DFT results

| Compound | Space group | Method | Result |
|---|---|---|---|
| Cu2CdSnTe4 | I-42m | r2SCAN+rVV10 | Sn 5p orbital occupancy per atom 2.2; Te 5s orbital occupancy per atom 1.8; occupied Te 5s band center relative to the valence band maximum -11.76 eV; Te 5p orbital occupancy per atom 4.6; occupied Te 5p band center relative to the valence band maximum -3.22 eV |
| SbCl2F5 | #2 | r2SCAN+rVV10 | average Bader charge of Sb 3.38 e; average Bader charge of Cl 0.01 e; average Bader charge of F -0.68 e |
| Ba2NbVO6 | #139 | r2SCAN+U | Vzz(Ba) 1.11 ×10²¹ V/m²; quadrupole asymmetry parameter for barium 0.00; magnitude of CQ(Ba) 6.34 MHz; max. NQR freq. (Ba) 3.17 MHz; Vzz(Nb) -3.45 ×10²¹ V/m²; quadrupole asymmetry parameter for niobium 0.00 |
| V2CuAu | #99 | r2SCAN | interband ε2 averaged over 800–2500 nm 32 |
| Nb2NiSi2 | Immm | r2SCAN | L* value 75; CIELAB a* 2; CIELAB b* 0.00; metric chroma C*ab 2 |
| AgSb4 | #14 | r2SCAN+rVV10 | average volume per atom 29.4 Å³/atom |
| Nb7Rh | R-3m | r2SCAN | (ρλ)_max (worst transport axis) 9.08 ×10⁻¹⁶ Ω m² |
| ZrAgZn10 | #47 | r2SCAN | 400–700 nm absorption cross section per volume of a sphere in water in the small-particle limit 9.2 μm²/μm³; 700–1350 nm absorption cross section per volume of a sphere in water in the small-particle limit 5.0 μm²/μm³ |
| La6O8Se | #148 | HSE06 | calculated Eg 4.48 eV |
| ScZrAgIn | #216 | r2SCAN | interband imaginary permittivity ε″ at 3 eV 9.8; interband imaginary permittivity ε″ at 5 eV 6.9 |
| MnPO4 | C2/c | r2SCAN+SOC | MCA constant 1.36 MJ/m³; magnetocrystalline energy 0.56 meV per magnetic atom; magnetic anisotropy field HK 4.9 T; dimensionless magnetic hardness (κ) 1.86; BH_max limit 99 kJ/m³; spin contribution to the magnetization 0.70 T |
| K2BeTe2 | #72 | r2SCAN+rVV10 | Vzz(K) -0.91 ×10²¹ V/m²; quadrupole asymmetry parameter for potassium 0.89; magnitude of CQ(K) 1.32 MHz; max. NQR freq. (K) 0.742 MHz; Vzz(Be) 0.025 ×10²¹ V/m²; quadrupole asymmetry parameter for beryllium 0.50 |